Simulation summary

| crystal | case | theory | remark | result |
|---|---|---|---|---|
| HfO2 (polar orthorhombic Pca2₁) doped with Cd on 3.12% of the cation sublattice and charge-balanced by vacancies on 1.56% of O sites | stress-free, one Hf31CdO63 SQS, monodomain, 1 = long axis, 3 = polarization direction with fluorite as the nonpolar reference | DFT (PBEsol) | not checked against measurements | elastic constant C11 377 GPa; elastic constant C22 379 GPa; elastic constant C33 379 GPa; elastic constant C23 129 GPa; elastic constant C13 120 GPa; elastic constant C12 149 GPa |
| (Ca, Zr)-codoped w-AlN with Ca on 4.17% and Zr on 4.17% of cation sites | fully relaxed, single Al44Ca2Zr2N48 SQS, single domain | DFT (PBEsol) | not checked against measurements | elastic constant C11 339 GPa; elastic constant C12 137 GPa; elastic constant C13 114 GPa; elastic constant C33 300 GPa; elastic constant C44 101 GPa |
| orthorhombic (oIII, Pca2_1) Hf0.5Zr0.5O2 with 1.56% of its oxygen sites left vacant without charge compensation | (111) layer strained biaxially by -2%, random alloy modelled by a single Hf16Zr16O63 SQS, no domain walls, long axis as 1 and polarization direction as 3, fluorite taken as the nonpolar reference | DFT (PBEsol) | not checked against measurements | elastic constant C11 417 GPa; elastic constant C22 393 GPa; elastic constant C33 356 GPa; elastic constant C23 133 GPa; elastic constant C13 135 GPa; elastic constant C12 178 GPa |
| Hf0.5Zr0.5O2 (polar orthorhombic Pca2₁) doped with Er on 6.25% of the cation sublattice and charge-balanced by vacancies on 1.56% of O sites | (001) layer strained biaxially by 0%, random alloy modelled by a single Hf15Zr15Er2O63 SQS, no domain walls, long axis as 1 and polarization direction as 3, fluorite taken as the nonpolar reference | r2SCAN+rVV10 | not checked against measurements | elastic constant C11 376 GPa; elastic constant C22 387 GPa; elastic constant C33 381 GPa; elastic constant C23 128 GPa; elastic constant C13 117 GPa; elastic constant C12 151 GPa |
| wurtzite Al0.67Sc0.33N with B on 12.5% of the cation sites | stress-free, one quasi-random Al26Sc16B6N48 cell, single domain | HSE06 hybrid DFT | not checked against measurements | elastic constant C11 296 GPa; elastic constant C12 149 GPa; elastic constant C13 124 GPa; elastic constant C33 180 GPa; elastic constant C44 99 GPa |
| Nb- and N-doped o-ZrO2 (Pca2₁), Nb on 12.5% of cation sites and N on 6.25% of anion sites | stress-free, one Zr28Nb4O60N4 SQS, monodomain, 1 = long axis, 3 = polarization direction with fluorite as the nonpolar reference | r2SCAN+rVV10 | not checked against measurements | elastic constant C11 370 GPa; elastic constant C22 390 GPa; elastic constant C33 387 GPa; elastic constant C23 130 GPa; elastic constant C13 107 GPa; elastic constant C12 139 GPa |
| (Mg, Si)-codoped w-AlN with Mg on 16.7% and Si on 16.7% of cation sites | fully relaxed, single Al32Mg8Si8N48 SQS, single domain | r2SCAN meta-GGA | not checked against measurements | elastic constant C11 373 GPa; elastic constant C12 130 GPa; elastic constant C13 103 GPa; elastic constant C33 347 GPa; elastic constant C44 114 GPa |
| (Zn, Ti)-codoped w-AlN with Zn on 16.7% and Ti on 16.7% of cation sites | fully relaxed, single Al32Zn8Ti8N48 SQS, single domain | DFT (PBEsol) | not checked against measurements | elastic constant C11 319 GPa; elastic constant C12 140 GPa; elastic constant C13 121 GPa; elastic constant C33 274 GPa; elastic constant C44 88 GPa |